Calculated properties

At the DFT (LDA) level, wurtzite AlN co-doped with Ga (4.17% of cation sites) and Y (4.17% of cation sites) (zero pressure, one Al44Ga2Y2N48 SQS) (remark: not checked against measurements) shows a unit-cell parameter a of 3.120 angstrom and a lattice parameter c of 4.979 angstrom.